Simulation summary

Calculations on the gas-phase oxidative addition MoCp(CO)(NO) + CH4 → MoH(CH3)Cp(CO)(NO) with PW6B95-D3(BJ)//ωB97X-D3(BJ) (ωB97X-V for some structures) (remark: the same calculation in ωB97M-V missed its lab check on activation energies) yield a relative enthalpy ΔH of the singlet TS in step 2 of 2 at 298 K (separated reactants as zero) of 1.6 kJ mol⁻¹. With transition-state theory on r2SCAN+rVV10, we obtain for the reaction H2 → H* + H* on Pt (111), bare (1.07 nm² periodic slab, gas held at 10 Pa) (remark: this method missed its lab check on barriers; its electronic state is in doubt; no saddle was found) a log10 of the fraction of impinging molecules that react at 250 °C of 0.0. Calculations on the reaction 2 Ir(EtCp)(cod)(g) + 9 Al(CH3)3(g) → Ir2Al9(s) + 57/2 C2H4(g) + 9/2 H2(g) (cod: 1,5-cyclooctadiene) with CCSD(T) with measured sublimation enthalpies and rev-vdW-DF2's formation energy of the solid yield a ΔH_r at 298 K of 12.11 eV. With PBEsol on r2SCAN+rVV10 geometries, we obtain for a wurtzite Zn0.67Mg0.33O(0001) film sandwiched between Nb-terminated NbN(111) electrodes under short-circuit conditions (thickness: 8 cation planes, alloy ordering: zigzag chains of the minority cation, electrodes: B1 NbN strained to the film, domain state: single) (remark: not checked against measurements; an interface reacted; carriers spilled into the film in r2SCAN+rVV10, so barriers and fields reflect a pinned band edge, not the interface) an electric field across the film thickness (negative when opposing the polarisation) of -3.7 MV/cm. With HISS, we obtain for O-vacancy defect near the interface of an amorphous Al2O3 film on amorphous InGa3Zn2O8 (interface 1, depth 5.0 Å into a-InGa3Zn2O8, CN(Ga) = 2, CN(Zn) = 2) (remark: one site in one model; a metastable level in HSE06; includes a wider rearrangement of the stack; the same calculation in HSE06 missed its lab check) a +1/0 CTL referenced to the VBM of amorphous InGa3Zn2O8 of 2.64 eV. With r2SCAN on r2SCAN+rVV10 geometries, we obtain for a surface Al atom (bonded to 6 Ru and 3 Al, and to 2 O and Ru of the adsorbate; 0.1 Å below the adsorbate-free surface's top heavy atom; one of 2 alike) beside intact adsorbed RuO4 on bare (110) face of RuAl (θ = 1.00 nm⁻²) (remark: partly dissociated, with a bond stretched by over 18%; at best metastable, as a reacted form is lower) a Bader charge on Al in the ground state of 2.14 e and an Al Bader charge (core-hole state, incl. hole charge) of 1.26 e. With transition-state theory on optB88-vdW//r2SCAN+rVV10 (no better than guessing on published processes), we obtain for the initial uptake of bis(ethylcyclopentadienyl)ruthenium after the inhibitor (tert-butyl)(dimethylamino)dimethylsilane (100 Pa; a full layer wherever it stays) on bare Cu(111) surface versus a methylated amorphous SiO2 surface used to model SiOCH, with 2.8 Si-CH3 and 1.4 OH per nm² (precursor partial pressure 10 Pa) (remark: r2SCAN+rVV10 missed its lab check on sticking probabilities; first steps on ideal surfaces, not a film's selectivity; one patch of a glass that a learned potential made; the limits are for a further step that takes 1 s or no time; the slab may have a lower form; this approach missed its lab check on selectivity; uptake on Cu(111) may be too high; uptake on SiOCH may be too high) a log10 uptake-rate ratio, Cu(111) over SiOCH, at 150 °C (lower bound) of 19.5, a log10 uptake-rate ratio, Cu(111) over SiOCH, at 250 °C (lower bound) of 14.8, a log10 uptake-rate ratio, Cu(111) over SiOCH, at 350 °C (lower bound) of 11.8, a maximum log10 ratio of uptake rates, Cu(111) over SiOCH, at 150 °C (upper bound) of 24.5, a maximum log10 ratio of uptake rates, Cu(111) over SiOCH, at 250 °C (upper bound) of 18.1 and a maximum log10 ratio of uptake rates, Cu(111) over SiOCH, at 350 °C (upper bound) of 14.6. Calculations on a H-on-P substitution (HP) in cubic AlP (charge state +2, off-center H, free-carrier scattering neglected, defect concentration 1×10²⁰ cm⁻³) with PBEsol (partly with r2SCAN force constants) + T-matrix and Boltzmann transport (remark: the same calculation in r2SCAN missed its lab check on dopants that give free carriers; the defect's scattering is probably a little low) yield an average phonon-defect scattering rate at 1 THz due to force-constant changes only of 0.77 ns⁻¹, an average phonon-defect scattering rate at 1.5 THz due to force-constant changes only of 5.5 ns⁻¹, an average phonon-defect scattering rate at 2 THz due to force-constant changes only of 35 ns⁻¹, an average phonon-defect scattering rate at 3 THz due to force-constant changes only of 160 ns⁻¹, an average phonon-defect scattering rate at 4 THz due to force-constant changes only of 110 ns⁻¹ and an average phonon-defect scattering rate at 6 THz due to force-constant changes only of 87 ns⁻¹. Calculations on the gas-phase dissociative electron attachment e⁻ + B(AsH3) → B⁻ + AsH3 with PBE0-D3(BJ)//ωB97X-D3(BJ) (remark: not checked against measurements) yield a minimum energy thermochemically required for the reaction at 0 K of 0.00 eV. Calculations on C on Si's site in CaSi (space group Cmcm) with r2SCAN (remark: not checked against measurements) yield a formation energy relative to the most stable C site in the extreme Ca-rich limit, where a native defect has zero formation energy of 0.00 eV, a formation energy relative to the most stable C site in the extreme Si-rich limit, where a native defect has zero formation energy of 1.73 eV and a formation energy above that of the most favorable C site, for chemical potentials at the middle of their allowed range of 0.44 eV. Calculations on near-interfacial V_O with a neighboring 2 O → 2 N substitution in the a-SiO2/a-InGaZnO4 stack (model 2) (d_int = 0.5 Å (in a-InGaZnO4, from interface #1)) with HISS (remark: one site in one model; a metastable level in HSE06; the same calculation in HSE06 missed its lab check) yield a +3/+2 CTL referenced to the VBM of amorphous InGaZnO4 of 1.82 eV and a +2/+1 CTL referenced to the VBM of amorphous InGaZnO4 of 1.05 eV. With rev-vdW-DF2//r2SCAN+rVV10, we obtain for the reaction Zr(dmae)2* + 2 F* → Zr vacancy + ZrF2(dmae)2(g) (dmae = 2-dimethylaminoethoxide) at a top Zr atom (originally bonded to 6 F) on β-ZrF4(100) (1.54 nm² cell) (remark: not checked against measurements; a state may be metastable) a desorption energy (E_des) of the etch product of 3.16 eV.